Calculated properties

Crystal & Space group & Case & Functional & γ_(100) (most stable termination, Mg-rich limit) [J/m²] \\
\hline
MgZrAs$_{2}$ (magnesium zirconium arsenide) & P6$_{3}$mc & face: (1 0 0), rich: Mg & DFT (r2SCAN) & 0.83 \\